Simulation summary

- fluorinated α-Al2O3(0001), with 10.2 F per nm², reaction AlI2* + F* + HI(g) → AlI3* + HF(g) at a top Al atom (originally bonded to 3 F and 3 O), in a rebuilt form of the surface, 1.37 nm² cell: r²SCAN+rVV10 (remark: not checked against measurements; a state may be metastable; the starting site has a lower form; the surface has many rebuilt forms, and lower ones may exist) reaction energy of ligand uptake 1.53 eV